Computed values

With r2SCAN+rVV10, we obtain for the reaction Ge2H6(g) → Ge2H5* + H* (dissociative adsorption) at the two atoms of one dimer (bare Si and bare Si) on clean Si(001)-2×1 (2.36 nm² cell) a Ge-Si distance at the transition state (a bond that the reaction forms) of 3.08 Å, a H-Si distance at the transition state (a bond that the reaction forms) of 1.61 Å, a Ge-H distance at the transition state (a bond that the reaction breaks) of 1.80 Å and a lower bound on the transition state's imaginary frequency of 167 cm-1.

With r2SCAN+rVV10, we obtain for the reaction GeH4(g) → GeH3* + H* (dissociative adsorption) at the two atoms of one dimer (bare Si and bare Si) on bare Si0.5Ge0.5(001)-2×1 surface (in-plane supercell area 2.46 nm²) (remark: one random arrangement of the alloy) a Ge-Si distance at the transition state (a bond that the reaction forms) of 2.95 Å, a H-Si distance at the transition state (a bond that the reaction forms) of 1.60 Å, a Ge-H distance at the transition state (a bond that the reaction breaks) of 1.82 Å and a lower bound on the transition state's imaginary frequency of 235 cm-1.